Q: What does r2SCAN+rVV10 give for Cmcm TiSi2(010) on I4/mmm SnF4(001)?
A: The shortest distance across is 1.77 Å and the interface dipole is -3.43 eV.